{"compound": "amorphous InGaZnO4 (cooled at 270 K/ps)", "system": "Ga atom (neighbours O at 1.85, 1.86, 1.86 and 1.89 Å; nearest metal In at 2.98 Å; 3.29 Å from the defect) at an O vacancy (charge +2; the missing O was bonded to 3 In and 1 Zn; nearest metals In at 1.8 Å, Zn at 2.2 Å, In at 2.4 Å, In at 2.6 Å and Zn at 3.3 Å)", "method": "r2SCAN ΔSCF", "remark": "not checked against measurements; a learned potential made the glass; includes a lasting rearrangement of the glass; without the cell's charged background, about 0.2 eV higher per unit of positive charge", "core-level Ga 2p binding-energy shift (relative to its element's mean in the defect-free film) [eV]": 0.54}